Calculated properties

Calculations on the (10-11) face of hexagonal V3GaC2 [P63/mmc] (terminated by Ga (out of GaC) over V, V, C (out of GaC), V, C, GaC and V) with r2SCAN meta-GGA yield a work function of 4.27 eV. Calculations on the (1 1 1) face of sulvanite-type copper vanadium selenide (terminated by 3 Cu over Se) with r2SCAN meta-GGA yield a work function of 5.77 eV. Calculations on the (012) surface of ScZr9O20 [P1] (ending in ScZr4O10 over Zr5O10) with r2SCAN meta-GGA yield a work function of 5.65 eV. With r2SCAN meta-GGA, we obtain for the (1 0 0) face of tetragonal Zr2TiAg [P4/mmm] (terminated by a half layer of TiAg over 2 Zr) a work function of 3.65 eV. Calculations on the (0 1 1) face of orthorhombic Ca2Cu5Al5 [Pmmm] (terminated by Ca2Al2 over 2 Cu) with r2SCAN meta-GGA yield a work function of 3.45 eV. Calculations on the (1 1 0) face of cubic NpPd3 (terminated by 2 Pd over NpPd) with r2SCAN meta-GGA yield a work function of 4.14 eV. With r2SCAN meta-GGA, we obtain for the (11-20) surface of ThIrAl [P-62m] (ending in 2 Al over 3 Ir) a work function of 4.13 eV. With r2SCAN meta-GGA, we obtain for the (110) surface of CrNiB3 [Cmcm] (ending in half a plane of Cr over half a plane of Cr and Ni) a work function of 4.78 eV. Calculations on the (0001) face of hexagonal mercury [P6/mmm] (terminated by Hg over 2 Hg) with r2SCAN meta-GGA yield a work function of 4.31 eV. Experiment gives Hg (solid, R-3m) a work function of 4.49 eV. Calculations on the (011) surface of HfNb2C2 [Immm] (ending in Nb over C) with r2SCAN meta-GGA yield a work function of 3.55 eV. With r2SCAN meta-GGA, we obtain for the (100) surface of MgIrPdSn [F-43m] (ending in half a plane of MgSn over IrPd) a work function of 3.81 eV. With r2SCAN meta-GGA, we obtain for the (1 1 1) face of Heusler Ni2FeGa (terminated by Ni over Ga) a work function of 4.16 eV. Calculations on the (111) surface of ScPd2Pb [Fm-3m] (ending in Pd over Pb) with r2SCAN meta-GGA yield a work function of 4.02 eV. With r2SCAN meta-GGA, we obtain for the (011) surface of Ho2CuGe6 [Amm2] (ending in half a plane of Ge over Ge and Ge) a work function of 4.41 eV. With r2SCAN meta-GGA, we obtain for the (0 0 1) face of orthorhombic MgPd2PtO6 [Cmmm] (terminated by Pd2O2 over MgPtO4) a work function of 4.92 eV. With r2SCAN meta-GGA, we obtain for the (0001) face of hexagonal V5P3 [P63/mcm] (terminated by V3P3 over 2 V) a work function of 4.34 eV. With r2SCAN meta-GGA, we obtain for the (1 0 0) face of C15 LaMg2 (terminated by a half layer of Mg over La) a work function of 3.18 eV. With r2SCAN meta-GGA, we obtain for the (10-10) surface of YbZn2As2 [P-3m1] (ending in half a plane of ZnAs over ZnAs) a work function of 5.09 eV. With r2SCAN meta-GGA, we obtain for the (100) surface of B19 TiPt [Pmma] (ending in TiPt over TiPt) a work function of 4.08 eV. With r2SCAN meta-GGA, we obtain for the (1 0 0) face of tetragonal La5AgZn4 [P4/mmm] (terminated by 5 La over AgZn4) a work function of 2.93 eV. Calculations on the (0001) face of rhombohedral Ca3Ag2Al7 [R-3m] (terminated by Ca over 3 Al) with r2SCAN meta-GGA yield a work function of 1.66 eV. Calculations on the (0001) face of titanium tin carbide MAX phase [P63/mmc] (terminated by Ti over C) with r2SCAN meta-GGA yield a work function of 4.59 eV. Calculations on the (1 0 0) face of Heusler YPd2Sn (terminated by YSn over 2 Pd) with r2SCAN meta-GGA yield a work function of 3.31 eV. With r2SCAN meta-GGA, we obtain for the (110) surface of ScNb4C4 [I4/m] (ending in Sc over NbC) a work function of 2.70 eV.